First-principles data

formula, system, method, remark, stable charge with the Fermi level at the VBM of 4H-SiC [e], stable charge with the Fermi level at the CBM of 4H-SiC [e]
C interstitial near the SiO2/4H-SiC(11-20) interface, "0.8 Å into the amorphous SiO2 from interface 1, bonded to 1 C + 1 O at charge +2, bonded to 1 C + 1 O + 1 Si at charge 0", TASK, one site in one model; shallow levels aren't counted, 2, 0.00